Calculated properties

compound; case; functional; remark; alloy formation energy referenced to the corresponding Na2ReI6 and Na2ReBr6 sheets [meV/atom]
ReNa2I3Br3; ultrathin sheet; HSE06; doubtful: it includes the strain energy of another functional's geometry; 2.844